{"compound": "zinc-blende GaP", "space_group": "F-43m", "experimental value": "electron mass = 0.35 m_e (zincblende, X minimum)", "method": "WC", "remark": "doubtful", "mean electron mass [electron masses]": 0.09}
{"compound": "Cu2Cd3Sn3O8", "space_group": "C2", "method": "PBEsol", "mean electron mass [electron masses]": 0.53}
{"compound": "Sc4InN5", "space_group": "C2/m", "system": "-0.5% uniaxial strain along [010]", "method": "PBEsol", "mean electron mass [electron masses]": 0.40}
{"compound": "wurtzite AlSb", "experimental value": "AlSb (zincblende, F-43m): electron mass = 0.39 m_e", "method": "PBE", "mean electron mass [electron masses]": 0.15}